Computed values

[r2SCAN+SOC] Cu (copper) [Fm-3m], point defect In_Cu, 1 in 27: density of electronic states g(E) within roughly 0.4 eV on either side of the Fermi level = 0.267 states/eV per atom
[r2SCAN+D3(BJ)-ATM] Sn7Ge4Si3 [Cm], point defect As_Ge (next to 3 Ge and 1 Sn), 1 in 12: density of electronic states g(E) within roughly 0.4 eV on either side of the Fermi level = 0.135 states/eV per atom
[SOGGA] TaNb6In [Pm-3], neutral Ta vacancy, 32-atom cell: density of electronic states g(E) within roughly 0.4 eV on either side of the Fermi level = 1.102 states/eV per atom
[AM05] Hf3TiN [Pm-3m]: density of electronic states g(E) within roughly 0.4 eV on either side of the Fermi level = 0.896 states/eV per atom
[r2SCAN+SOC] Pd6AuIn8 [R-3]: density of electronic states g(E) within roughly 0.4 eV on either side of the Fermi level = 0.349 states/eV per atom
[vdW-DF3-opt1] Ti2AlC MAX phase [P63/mmc], Y substituting for Ti, 1 in 16: density of electronic states g(E) within roughly 0.4 eV on either side of the Fermi level = 0.465 states/eV per atom
[r2SCAN+rVV10] Ti5Si3O [P6_3/mcm], point defect N_i⁰, 36-atom cell: density of electronic states g(E) within roughly 0.4 eV on either side of the Fermi level = 0.475 states/eV per atom
[HSE06] BaGa3Si [I4mm]: density of electronic states g(E) within roughly 0.4 eV on either side of the Fermi level = 0.206 states/eV per atom
[rVV10] NbMo3S7Se [Pm], Bi substituting for Mo (next to 6 S), 1 in 6: density of electronic states g(E) within roughly 0.4 eV on either side of the Fermi level = 0.236 states/eV per atom
[SG4] HfSi2 (hafnium disilicide) [C2/c], point defect Pd_Si (next to 4 Hf and 4 Si), 1 in 20: density of electronic states g(E) within roughly 0.4 eV on either side of the Fermi level = 0.249 states/eV per atom
[PBEsol] Nb5BGe3 [P63/mcm], Sb substituting for Ge, 16.7% Sb: density of electronic states g(E) within roughly 0.4 eV on either side of the Fermi level = 0.525 states/eV per atom
[rMS-RPBEl] Ta2Se [P4/nmm]: density of electronic states g(E) within roughly 0.4 eV on either side of the Fermi level = 0.582 states/eV per atom